| crystal | case | method | remark | result |
|---|---|---|---|---|
| perovskite SrHfO3 with 6 Sn for Hf in 8 formula units | one quasi-random cell, stress-free, space group P-1, pseudocubic axes a ≤ b ≤ c | PBEsol on r2SCAN+rVV10 geometries | not checked against measurements | average strontium Born charge along a 2.50 e; ⟨Z*bb⟩ of Sr 2.55 e; mean Sr Born charge Z* parallel to the c axis 2.54 e; average tin Born charge along a 4.33 e; ⟨Z*bb⟩ of Sn 4.33 e; mean Sn Born charge Z* parallel to the c axis 4.32 e |
| SrHfO3 (perovskite, 8 f.u. cell, 4 Sn in place of Hf) | one quasirandom cell at its zero-stress lattice parameters, P-1 space group, pseudocubic axes ordered a ≤ b ≤ c | PBEsol on r2SCAN+rVV10 geometries | not checked against measurements | average strontium Born charge along a 2.49 e; ⟨Z*bb⟩ of Sr 2.54 e; mean Sr Born charge Z* parallel to the c axis 2.54 e; average hafnium Born charge along a 5.58 e; ⟨Z*bb⟩ of Hf 5.60 e; mean Hf Born charge Z* parallel to the c axis 5.55 e |